Simulation summary

Calculations on the reaction Cu(acac)2 → Cu(acac)* + acac* (dissociative adsorption) on bare Pt(111) (1.07 nm² cell) with r2SCAN+rVV10 (remark: crowded by its periodic images; its electronic state is in doubt; the saddle covers only a later part of the step) yield a ZPE contribution to the surface reaction barrier E_a, referenced to the adsorbed reactant of -0.03 eV and a difference in zero-point energy between the transition state and the separated reactants of -0.05 eV.
With r2SCAN+rVV10, we obtain for the reaction O-Al(iBu)2* + NH3 → O-Al(iBu)(NH2)* + isobutane (co-reactant's ligand exchange; following O-H* + Al(iBu)3 → O-Al(iBu)2* + isobutane; the grafted Al is bonded to one O and one OH of the surface) on α-cristobalite SiO2(101) slab with 4.9 single Si–OH groups per square nanometer of surface (1.63 nm² supercell) a zero-point vibrational energy (ZPVE) correction to the barrier from the adsorbed state of -0.12 eV, a zero-point vibrational energy (ZPVE) correction to the transition state energy with respect to the isolated reactants of 0.01 eV and a zero-point energy correction to the reaction energy (separated reactants to separated products) of 0.07 eV.